At the DFT-PBEsol level, TaPd<sub>3</sub> [Pmmn, orthorhombic] shows a compression modulus of 236 GPa.